DFT results

formula	symmetry	case	theory	result
ZrRh₃B	Pm3̄m	-	r²SCAN	volume per atom 14 Å3/atom
VCl2·2H2O	C2/m	-	r²SCAN+rVV10	volume per atom 12 Å3/atom
Cu₆ZrWS₈	F4̄3m	-	r²SCAN	volume per atom 21 Å3/atom
Sr₂ZrTiO₆	I4/m	compare: mixture	DFT-LDA	DFT-LDA atomic volume 12.36 Å3/atom; LDA formation energy -3.587 eV atom⁻¹